Calculated properties

## AgBiS2 (space group P-4m2), on the lattice of AgInS2
MACE-MPA-0+D3(BJ) (machine-learned potential) results
remark: without LO-TO splitting
highest optical phonon frequency at Γ: 317 cm^-1

## Ta3Ag (space group Cmmm, #65)
PET-OMat-S (machine-learned potential) results
ΔEf: 0.10 eV/atom

## Ta3Te (space group Pm-3n, #223)
LDA results
mean density of states in a window of roughly ±0.2 eV centred on EF: 0.526 states/eV per atom
Hill shear modulus: 95.81 GPa
Young's modulus (Voigt–Reuss–Hill average): 248.4 GPa
stiffness matrix element C11: 357.1 GPa
stiffness matrix element C12: 126.3 GPa
stiffness matrix element C44: 84.58 GPa

## MgGaAlSeSTe2 (space group P1, #1)
LDA results
remark: doubtful: it includes the strain energy of another functional's geometry
mixing energy relative to MgGaAlSe2Te2 and MgGaAlS2Te2 in the P1 structure: 0.644 meV atom⁻¹

## wolframite-type scandium niobate (space group P2/c, #13)
PBEsol results
incompressibility: 174 GPa

## TlPbFCl2 (space group P2_1/m, #11)
rVV10 results
ΔEf: -1.58 eV/atom

## MgTiAuPd (space group F-43m, #216)
TM results
mean density of states in a window of roughly ±0.2 eV centred on EF: 0.816 states/eV per atom
average vF: 3.804 10⁵ m/s

## CaEuSn4 (space group P2/m, #10)
HISS results
remark: doubtful: it relaxed to a cell whose proportions differ from the given one's by over 8%
mean density of states in a window of roughly ±0.4 eV centred on EF: 0.099 states/eV per atom
DOS spin polarization near EF: 14.70 %
maximum local spin moment: 7.011 Bohr magnetons
mixing energy relative to CaSn2 and EuSn2 in the P-3m1 structure: -0.990 meV atom⁻¹